Relaxed structures from a DFT study of an interstitial O2 molecule in amorphous In-Ga oxide (In:Ga = 3:1)

They can include metastable forms and reference structures, such as a clean host or a free molecule. Learned potentials proposed many of the starting structures, and made any amorphous part.

A periodic cell (Ga18In54O110, net moment 2 μB), relaxed in r2SCAN:
182
Lattice="13.2832 0 0 0 13.2832 0 0 0 13.2832" pbc="T T T"
O 13.164 0.439 0.025
In 10.832 2.064 0.055
In 0.697 2.566 0.113
O 6.915 4.734 0.059
O 7.912 12.399 0.122
O 5.111 2.29 0.258
O 3.961 4.779 0.279
O 12.917 11.141 0.295
O 10.297 11.497 0.255
O 13.053 5.268 0.36
O 5.697 7.516 0.362
In 12.245 7.31 0.86
O 5.152 12.651 0.939
Ga 9.331 12.771 1.242
In 9.499 5.454 1.317
Ga 11.366 10.212 1.33
In 3.779 1.047 1.4
O 2.146 12.944 1.425
O 12.23 2.889 1.519
O 3.074 8.803 1.473
Ga 8.364 8.871 1.524
In 6.627 3.383 1.643
O 10.514 0.799 1.668
O 7.476 1.492 1.676
O 6.808 9.795 1.726
In 2.926 11.002 1.859
O 1.728 3.137 2.022
In 0.137 12.538 2.035
O 8.55 7.146 2.08
In 5.139 8.493 2.109
In 3.235 4.7 2.346
O 11.273 6.023 2.442
O 12.214 8.763 2.368
O 9.748 9.658 2.441
In 6.402 11.684 2.428
In 13.027 4.686 2.485
O 1.451 5.861 2.508
O 8.182 4.489 2.686
O 4.963 3.603 2.825
O 1.196 10.875 2.846
O 11.733 11.484 2.778
O 4.02 6.623 2.936
O 4.603 10.582 2.935
O 8.562 12.32 2.906
In 2.143 7.745 3.041
In 11.6 1.864 3.31
O 3.35 1.145 3.406
O 13.277 0.651 3.661
In 7.925 0.975 3.716
In 10.713 7.863 3.693
In 7.553 6.202 3.761
O 6.226 7.904 3.874
O 6.075 13.159 3.854
In 1.604 2.288 4.009
In 10.048 11.234 4.024
In 13.143 10.005 4.059
O 9.764 2.017 4.181
O 12.877 3.439 4.226
O 0.638 8.079 4.346
Ga 4.427 0.218 4.542
O 3.553 8.648 4.562
Ga 4.616 7.048 4.686
O 8.834 7.731 4.809
Ga 4.458 10.27 4.829
O 7.069 2.534 4.861
In 5.125 3.492 4.904
O 2.983 3.88 4.876
O 5.705 5.557 4.921
O 11.293 9.586 4.914
O 6.321 10.422 4.945
Ga 7.384 8.873 5.219
O 11.425 6.726 5.345
O 3.729 11.97 5.268
In 8.975 3.459 5.396
O 8.768 10.35 5.527
O 8.249 5.343 5.568
O 0.475 11.269 5.66
O 10.989 12.322 5.711
In 13.083 13.266 5.833
O 8.239 0.178 5.865
O 1.504 1.43 5.948
O 4.592 1.555 5.851
In 0.028 7.171 6.081
O 11.829 1.68 6.266
O 3.58 6.693 6.324
In 7.317 11.668 6.325
In 12.409 3.696 6.401
O 0.622 5.198 6.42
In 9.725 6.593 6.577
O 6.53 7.958 6.649
In 2.62 4.88 6.742
O 10.439 4.414 6.787
O 4.333 9.812 6.75
In 10.508 10.19 6.752
In 10.092 0.624 6.868
In 6.695 1.571 6.857
Ga 3.049 1.693 6.905
In 6.505 5.81 6.894
O 5.932 3.717 7
Ga 3.13 8.39 6.992
O 1.337 8.709 6.953
O 8.734 2.332 7.294
Ga 0.699 10.45 7.271
O 5.889 12.826 7.296
In 3.951 11.849 7.37
O 10.242 8.321 7.72
O 3.141 3.223 7.938
O 13.202 12.743 7.957
O 12.335 10.073 8.127
O 7.432 10.494 8.093
O 3.262 0.399 8.168
O 8.252 5.958 8.18
O 12.814 7.023 8.167
O 9.916 11.612 8.192
In 5.822 9.188 8.322
O 2.103 11.11 8.253
In 9.048 3.993 8.53
O 12.918 3.817 8.575
O 5.383 5.754 8.736
O 3.736 8.358 8.825
Ga 11.752 8.373 8.784
O 6.256 1.69 8.921
Ga 0.185 5.563 9.041
O 10.832 0.771 9.052
In 5.426 3.566 9.087
O 2.099 5.418 9.068
O 10.795 5.671 9.131
O 4.819 11.127 9.235
In 11.685 12.034 9.173
In 1.531 13.149 9.171
Ga 8.558 11.088 9.386
In 5.895 13.023 9.523
O 6.822 8.164 9.819
In 12.095 2.336 9.854
In 2.095 3.361 9.881
O 7.328 4.272 9.922
Ga 7.116 6.282 9.86
In 3.848 6.572 9.948
O 7.973 12.771 9.919
O 0.852 1.683 9.983
In 3.009 10.219 9.97
O 10 3.129 10.195
O 10.459 5.889 10.311
In 9.184 1.07 10.493
O 11.56 8.445 10.557
O 4.068 3.446 10.682
O 13.103 5.644 10.837
O 2.403 12.262 10.781
O 9.337 10.36 10.862
O 1.432 9.367 10.954
O 12.41 11.615 11.018
O 5.625 6.333 11.247
O 8.445 6.415 11.25
O 4.308 9.409 11.549
O 5.334 13.274 11.494
In 9.847 8.092 11.725
In 8.182 4.058 11.795
O 2.995 6.857 11.796
In 6.262 8.513 11.825
In 12.881 9.599 11.831
O 6.656 10.588 11.802
O 7.973 1.958 11.948
O 12.289 2.885 11.943
O 10.618 0.494 11.966
O 1.828 3.852 12.036
In 11.607 4.875 12.105
In 1.295 5.902 12.326
In 4.841 11.446 12.307
Ga 8.399 10.872 12.391
Ga 3.695 3.183 12.5
Ga 11.78 12.413 12.588
In 1.737 12.81 12.608
In 2.599 8.774 12.665
O 2.612 1.586 12.931
In 6.59 0.779 13.02
Ga 5.398 5.807 12.997
O 10.581 6.485 13.005
O 8.403 9.002 12.96
O 9.848 3.923 13.137
O 0.668 7.89 13.081
O 11.3 9.012 13.129
O 2.908 10.995 13.071

A periodic cell (Ga18In54O110, net moment 2 μB), relaxed in HSE06:
182
Lattice="13.2832 0 0 0 13.2832 0 0 0 13.2832" pbc="T T T"
O 6.889 4.701 0.045
O 13.112 0.505 0.101
In 10.862 2.081 0.057
In 0.718 2.544 0.114
O 13.218 11.261 0.089
O 8.008 12.389 0.068
O 5.12 2.256 0.263
O 3.955 4.757 0.272
O 10.494 11.579 0.341
O 13.082 5.298 0.381
O 5.675 7.501 0.353
In 12.276 7.33 0.866
O 5.207 12.633 0.921
Ga 9.382 12.775 1.238
In 3.781 0.966 1.342
In 9.532 5.466 1.336
Ga 11.262 10.164 1.409
O 2.147 12.887 1.406
O 12.225 2.928 1.516
O 3.061 8.768 1.491
In 6.613 3.374 1.639
Ga 8.345 8.866 1.554
O 10.446 0.89 1.69
O 7.459 1.494 1.685
O 6.791 9.778 1.762
In 2.901 10.946 1.884
O 1.692 3.171 2.048
O 8.564 7.145 2.092
In 5.128 8.469 2.109
In 0.14 12.549 2.055
In 3.238 4.699 2.331
O 12.176 8.742 2.397
In 6.39 11.664 2.445
In 13.054 4.684 2.492
O 11.291 6.025 2.452
O 9.713 9.682 2.475
O 1.469 5.855 2.554
O 8.175 4.506 2.66
O 4.983 3.669 2.837
O 1.169 10.87 2.849
O 11.761 11.453 2.766
O 4.588 10.57 2.941
O 8.586 12.325 2.893
O 4.024 6.621 2.954
In 2.155 7.725 3.077
In 11.591 1.903 3.294
O 3.37 1.137 3.351
O 13.249 0.668 3.65
In 7.933 0.971 3.705
In 10.727 7.846 3.73
In 7.551 6.195 3.758
O 6.087 13.143 3.849
O 6.232 7.888 3.87
In 1.619 2.278 3.99
In 13.147 10.003 4.083
In 10.063 11.267 4.051
O 9.775 2.009 4.231
O 12.857 3.448 4.232
O 0.64 8.084 4.357
Ga 4.429 0.223 4.516
O 3.566 8.644 4.589
Ga 4.624 7.04 4.699
O 7.062 2.522 4.847
O 8.843 7.727 4.815
Ga 4.469 10.272 4.838
In 5.13 3.499 4.905
O 2.991 3.85 4.892
O 11.288 9.606 4.916
O 5.708 5.559 4.95
O 6.33 10.41 4.951
Ga 7.385 8.861 5.22
O 3.754 11.975 5.269
In 8.944 3.462 5.391
O 11.436 6.747 5.383
O 8.773 10.354 5.529
O 8.243 5.346 5.556
O 0.461 11.288 5.657
O 10.991 12.367 5.691
In 13.089 0.004 5.836
O 4.59 1.552 5.831
O 8.233 0.171 5.863
O 1.529 1.399 5.897
In 0.041 7.185 6.106
O 11.861 1.696 6.312
O 3.55 6.685 6.316
In 7.319 11.665 6.322
In 12.383 3.725 6.397
O 0.617 5.208 6.42
In 9.718 6.575 6.574
O 6.529 7.95 6.647
In 2.606 4.868 6.722
In 10.092 0.671 6.813
In 6.679 1.564 6.843
O 10.41 4.414 6.781
O 4.336 9.823 6.757
In 10.492 10.144 6.758
Ga 3.046 1.694 6.886
In 6.501 5.804 6.91
O 1.34 8.739 6.933
O 5.942 3.708 7.003
Ga 3.126 8.397 6.968
O 8.713 2.333 7.269
Ga 0.698 10.482 7.272
O 5.895 12.822 7.292
In 3.955 11.86 7.371
O 10.261 8.288 7.726
O 3.112 3.223 7.916
O 13.245 12.726 7.955
O 3.241 0.398 8.148
O 12.333 10.071 8.107
O 7.42 10.499 8.089
O 8.251 5.934 8.178
O 12.853 7.046 8.2
O 9.93 11.57 8.181
In 5.816 9.191 8.305
O 2.114 11.114 8.255
In 9.005 3.962 8.522
O 12.847 3.863 8.564
O 5.368 5.726 8.736
O 3.729 8.349 8.8
Ga 11.769 8.387 8.799
O 6.234 1.688 8.896
O 10.826 0.783 9.031
In 5.435 3.564 9.098
O 2.092 5.393 9.096
Ga 0.195 5.563 9.057
O 10.779 5.721 9.117
In 11.686 12.07 9.12
O 4.81 11.146 9.236
In 1.548 13.159 9.201
Ga 8.566 11.097 9.364
In 5.915 13.026 9.511
In 12.081 2.363 9.832
O 6.766 8.147 9.806
O 0.836 1.715 9.909
In 2.12 3.347 9.889
O 7.327 4.276 9.94
Ga 7.135 6.283 9.888
In 3.841 6.575 9.925
In 2.998 10.206 9.948
O 7.991 12.781 9.895
O 9.987 3.127 10.161
O 10.486 5.899 10.271
In 9.201 1.067 10.507
O 11.53 8.483 10.57
O 4.073 3.391 10.684
O 13.073 5.658 10.847
O 2.375 12.26 10.823
O 9.261 10.343 10.861
O 1.423 9.396 10.961
O 12.342 11.639 10.972
O 5.597 6.319 11.241
O 8.445 6.446 11.262
O 4.259 9.389 11.502
O 5.403 13.241 11.49
In 8.188 4.066 11.806
O 2.974 6.856 11.762
In 9.836 8.093 11.751
In 6.164 8.466 11.791
In 12.875 9.644 11.811
O 7.979 1.964 11.94
O 12.29 2.901 11.928
O 6.574 10.509 11.88
O 10.628 0.528 11.97
O 1.817 3.849 12.023
In 11.64 4.878 12.164
In 1.293 5.896 12.301
In 4.806 11.456 12.288
Ga 8.305 10.836 12.359
Ga 3.692 3.147 12.51
Ga 11.823 12.463 12.569
In 2.585 8.758 12.658
In 1.584 12.574 12.654
In 6.624 0.769 13.027
O 2.606 1.599 12.964
Ga 5.392 5.783 12.99
O 10.616 6.512 13.017
O 8.474 9.046 13.015
O 9.863 3.949 13.135
O 0.681 7.877 13.074
O 2.968 10.932 13.109
O 11.36 9.07 13.161
